amorphous In-Zn-O with In:Zn = 5:1, O atom (bonded to 4 In; 3.41 Å from the defect) at interstitial H (charge -1; as a hydroxyl; nearest metals In at 2.6 Å, In at 2.8 Å, In at 2.8 Å, In at 2.8 Å and In at 2.8 Å)
functional: r2SCAN
remark: not checked against measurements; a learned potential made the glass; it may ionize in a larger cell; metals trap two of the electrons, and in HSE06 such forms are almost never as stable as charge +1; includes a lasting rearrangement of the glass; without the cell's charged background, about 0.2 eV higher per unit of positive charge; with the core hole its sign may differ
initial-state ΔBE(O 1s) vs. the O mean in the defect-free film: 0.09 eV
O 1s binding energy shift without final-state effects, relative to the same atom in the absence of the defect: 0.08 eV

Ni3Si (Pm-3m), dissolved Pt, rich limits set by the pure elements or spontaneous vacancies, ignoring other compounds
functional: optB86b-vdW on r2SCAN geometries
remark: the same calculation in r2SCAN missed its lab check; this route is in doubt
Q (V_Ni mechanism, equilibrium, Ni-rich, from the most stable site): 2.50 eV
activation energy for Ni-vacancy-mediated diffusion at equilibrium under Si-rich conditions, referenced to the most stable site: 1.90 eV

CHCHCHCCH on Co/Si-terminated CoSi2(110)
functional: optB88-vdW//rev-vdW-DF2
remark: the same calculation in rev-vdW-DF2 missed its lab check
formation energy ΔEf with respect to gaseous CH4 and H2: 5.10 eV

amorphous Ga-Zn-O with Ga:Zn = 1:1, Ga atom (bonded to 4 O; 3.14 Å from the defect) at an O vacancy holding two H (charge 0; as two H on metals; the missing O was bonded to 2 Ga and 1 Zn; nearest metals Ga at 1.8 Å, Zn at 2.0 Å, Zn at 3.0 Å, Zn at 3.1 Å and Ga at 3.2 Å)
functional: LAK on r2SCAN geometries
remark: such values missed their lab check; a learned potential made the glass; includes a lasting rearrangement of the glass
⁷¹Ga quadrupolar coupling constant C_Q: 18.1 MHz

ZnF2(110), ligand transfer F* + HCOOH → HCOO* + HF, which hands HCOO to a top Zn atom (originally bonded to 5 F), surface unit cell of 1.65 nm²
functional: ωB97M-V//r2SCAN+rVV10
remark: r2SCAN+rVV10 missed its lab check on barriers; the product has a lower form
overall activation barrier including product desorption (maximum energy increase from any state to a subsequent one): 1.18 eV

elementary step Si3H8* → SiH3SiHSiH3* + H* on the Cl-precovered (8.9 per nm²) Si-terminated IrSi(011) surface, axes b < a < c, 1.57 nm² surface supercell
functional: optB88-vdW//rev-vdW-DF2
remark: the same calculation in rev-vdW-DF2 missed its lab check on clean surfaces' barriers; the layer rearranges into a higher form than its reference, and a lower one may exist
activation energy of the reverse reaction from the separately adsorbed products: 1.19 eV

aqueous Hf(OH)3-OHf(OH)3 + HF reaction (Hf–O cleavage, HfO2 cluster model), 4 additional explicit waters, etchant concentration 1 mol L⁻¹, via initial coordination of the entering ligand to the metal, not the lowest route located
functional: r2SCAN-D4/SMD//B3LYP-D4
remark: this method missed its lab check; the metal has fewer neighbors than in many solids, so may react far more easily than its film; the metal may hold too few waters; ωB97M-V's barriers on metals are below measured ones; forms with a further bridge, which can be much lower, were left out
Δ‡G at 25 °C (greatest increase from the reactants or any preceding local minimum): 54.5 kJ/mol

a-InGaZnO4 (6.9 OH/nm²), reaction OH* + MeOH → OMe* + H2O (surface group's replacement), 1.16 nm² surface cell
functional: r2SCAN+rVV10
remark: one patch of a glass that a learned potential made
saddle-point distance R(Ga···O) of the bond formed in the reaction: 1.92 Å
H-O distance at the transition state (a bond that the reaction forms, shorter of two): 1.08 Å
H-O distance at the transition state (a bond that the reaction forms, longer of two): 1.61 Å
transition-state O-H bond length, shorter of the two bonds broken: 1.04 Å
interatomic O-H distance at the TS for the longer of two bonds that break: 1.41 Å
saddle-point distance R(Ga···O) of the bond broken in the reaction: 1.92 Å

theta-alumina, (Ga_{Al} + H_{i}) complex, charge +1, C1 symmetry, local vibrational mode: the 2nd highest of 3, a bend or wag of H across its bonds to O and O
functional: RPBE at r2SCAN's lattice
harmonic wavenumber for a supercell of 100 lattice sites with single-k-point sampling: 1402 cm-1

bare Ge(100), with buckled dimers (p(2×2)), surface Ge atom (bonded to 3 Ge, and to Si of the adsorbate; 0.5 Å below the adsorbate-free surface's top heavy atom) beside reacted SiI4 (split into I2Si (on Ge) and 2 × I (on Ge)), coverage 0.78 per nm²
functional: PBEsol ΔSCF on r2SCAN+rVV10 geometries
remark: its lab check passed, but had no case like this; a 3p hole stands in for the 3d one; other products may be lower
EB(Ge 3d5/2) (adsorbate-free surface E_vac = 0, calibrated to one experimental line): 33.59 eV
binding energy offset of the germanium 3d5/2 photoemission peak from the substrate's own peak: -0.23 eV

gas-phase reaction Al(CH3CH(CH3)O)(CH3)2 + SiF(OSiH3)3 → Al(CH3CH(CH3)O)(CH3)F + Si(CH3)(OSiH3)3, second reactant: a molecular model of a fluoride; surface modeled: silica
functional: PW6B95-D3(BJ)//ωB97X-D3(BJ)
remark: not checked against measurements; a lower saddle may exist
activation enthalpy at 298 K relative to the separated reactants on the singlet surface: 36.1 kJ/mol

amorphous In-Ga-O with In:Ga = 1:5, O atom (neighbours Ga at 1.89 Å (which has 4 O), Ga at 1.93 Å (5 O), In at 2.25 Å (6 O), Ga at 2.26 Å (5 O)), quenched, defect-free, sample ID 6
functional: LAK ΔSCF on r2SCAN geometries
remark: not checked against measurements; a learned potential made the glass
O 1s binding energy relative to the average for oxygen in the defect-free film: 0.41 eV

OH-terminated α-cristobalite SiO2(101) with 4.9 single Si-OH groups per nm², band of the Si-O stretch of OH bonded to Si (mixed with the motion of the slab's own bonds; the higher in wavenumber of 2 such; one mode per cell) at the reacting site after the step O-HfI3* + H2S → O-HfI2(SH)* + HI (earlier: HfI4 binds at O-H and loses I as HI), 1.6 nm² supercell
functional: r2SCAN+rVV10
remark: the product may have lower forms
average bond length for the stretching mode: 1.612 Å
longitudinal interatomic force constant (Cartesian IFC) of the bond: 29.6 eV/Å²
assigned motion's contribution to the vibrational band: 78 %

amorphous In-Zn-O with In:Zn = 1:1, nearest metal to an H on metal at an O vacancy holding one H (charge -1; with two electrons trapped on metals)
functional: r2SCAN ΔSCF
remark: not checked against measurements; a learned potential made the glass; most sites may ionize in a larger cell; some sites aren't minima in HSE06; most sites are probably less stable than at charge +1
In 3d XPS BE shift variability between sites where the probed atom is In (1 SD, n = 5): 0.30 eV
Zn 2p XPS BE shift variability between sites where the probed atom is Zn (1 SD, n = 12): 0.29 eV

the gas-phase dissociative electron attachment e⁻ + MnCp(CO)(PF3) → MnCp(CO) + PF3⁻
functional: ωB97M-V//ωB97X-D3(BJ)
remark: not checked against measurements; a ground state's spin is unsure
thermodynamic threshold (T = 0 K): 1.21 eV

gaseous Hf(vinyl)(NMe2)3, name: tris(dimethylamido)(vinyl)hafnium
functional: binary-encounter-Bethe (BEB) theory on Hartree-Fock orbitals with an ωB97M-V threshold
remark: not checked against measurements
8 eV total electron ionisation (EI) cross-section: 0.0300 Å²
10 eV total electron ionisation (EI) cross-section: 0.998 Å²
12 eV total electron ionisation (EI) cross-section: 2.56 Å²
15 eV total electron ionisation (EI) cross-section: 5.50 Å²
20 eV total electron ionisation (EI) cross-section: 12.2 Å²
30 eV total electron ionisation (EI) cross-section: 22.4 Å²

H_i near the SiO2/GaN interfaces (polar faces of GaN), Ga-polar (0001) GaN/SiO2 interface #1, site 1.2 Å into GaN, 1-fold coordinated to N at q = +1, 1-fold to Ga at q = -1
functional: HSE06
remark: one site in one model; its depth differs with its charge; this method missed its lab check
energy of the +1/-1 transition level relative to the valence-band edge of GaN: 1.85 eV
trap level (+1/-1) below EC of GaN: 1.36 eV
(+1/-1) charge transition level above the a-SiO2 VBM: 2.89 eV
depth of the (+1/-1) defect level below the conduction band edge of amorphous SiO2: 4.59 eV

missing O atom near the interface of amorphous La2O3 with amorphous SiO2, 2.4 Å into the a-La2O3 from interface 1
functional: TASK
remark: one site in one model; shallow levels aren't counted; a charge that is stable in HSE06 wasn't tried in r2SCAN; a lower structure may be missing; a broken-symmetry spin state
stable charge state at the a-La2O3 VBM: 2 e
stable charge state with the Fermi level at the conduction band minimum of a-La2O3: -2 e

tetragonal Ta4N5 (I4/m, tetragonal), H bound to the N vacancy, lowest-energy N site
functional: RPBE on rescaled r2SCAN geometries
remark: not checked against measurements
common logarithm of the vacancy content per matrix atom that puts half of the H in H–vacancy complexes at 100 °C: -19.6
common logarithm of the vacancy content per matrix atom that puts half of the H in H–vacancy complexes at 400 °C: -10.9
common logarithm of the vacancy content per matrix atom that puts half of the H in H–vacancy complexes at 800 °C: -6.9

silicon-I, (As_{Si} + N_{i}) complex, M_tot = 0 μ_B at q = +2, M_tot = 1 μ_B at q = +1
functional: r2SCAN
remark: one charge is never the lowest (negative U); the pair isn't bound at some charges; one charge would lose its carrier to a band
generalised configuration coordinate offset ΔQ between the +2 and +1 charge states: 1.38 amu^½ Å
largest atomic displacement between the +2 and +1 charge states: 0.22 Å

amorphous Ga-Zn-O with Ga:Zn = 1:2, Zn atom (bonded to 4 O at 1.91 to 2.16 Å), quenched, defect-free, sample ID 4
functional: HSE06 on r2SCAN geometries
remark: such values missed their lab check; a learned potential made the glass
electric quadrupole interaction constant C_Q(⁶⁷Zn): -26.2 MHz

reaction Si2H6* → 2 SiH3* on Si-terminated C54-TiSi2(111) precovered with 5.9 I per nm², 1.36 nm² surface supercell
functional: RPBE//rev-vdW-DF2
remark: the layer has a lower arrangement that the search missed; the saddle has no imaginary mode on a rigid slab; the surface itself rearranges; the layer rearranges into a higher form than its reference, and a lower one may exist
ETS relative to the gas-phase reactant: 2.36 eV

substrate-free ZrO2 film 6 cation layers thick, cut parallel to the (101) plane of the tetragonal P42/nmc crystal, indexed on a 3.6 × 3.6 × 5.2 Å cell, with 2 H2O taken up on each face, doped with 2 La for Zr and 1 O vacancy per 45 Å² cell, dopants in the outermost cation layer
functional: PBEsol on r2SCAN+rVV10 geometries
remark: not checked against measurements; includes a lasting rearrangement of the host; sensitive to the arrangement of H
E_vac offset change vs. undoped film (dopant-side face − far face): -0.57 eV

interstitial O near the a-SiO2/a-InGaZnO4 interface, 1.2 Å into the amorphous InGaZnO4 from interface 1, bonded to 1 In + 1 O at charge +2, bonded to 2 Ga + 1 In at charge -2
functional: HSE06
remark: one site in one model; the glass itself may hold the carrier; the defect moves or rebonds away from this site; not converged with the cell's size; this method missed its lab check; includes rebonding
mass-weighted structural difference between the equilibrium geometries in charge states 0 and -2: 22.3 amu^½ Å